Computed values

Calculations on PdSi2 (space group Fm-3m) with RPA@r²SCAN yield an energy of formation of -0.10 eV/atom.